Calculations on Mg2Si2PSbAs2 [C2] (+3% biaxial strain in the (001) plane, other dimensions held) with vdW-DF3-opt1 yield a calculated band gap of 0.91 eV.

Calculations on tetragonal LuZr₂NbO₈ [I4̄] with HSE06 yield a calculated band gap of 4.95 eV.

Calculations on orthorhombic ZrTaW₂Si₂ [Fmm2] with HSE06 yield a calculated band gap of 0.00 eV.

Calculations on tetragonal Ni₂Sn [P4/nmm] with HSE06 yield a calculated band gap of 0.00 eV.